{"compound": "Na5PS4F2", "space_group": "Amm2", "method": "the study of doping limits (r²SCAN+rVV10, against HSE06's band edges)", "n-type doping limit below the CBM [eV]": 1.42}